Computed values

According to TM, UW3N8 (Pm-3m, No. 221) (remark: doubtful: the cell and its end members may not have kept one structure) has a ΔH_mix relative to UN2 (Fm-3m) and WN2 (Fm-3m) of 44.10 meV/atom.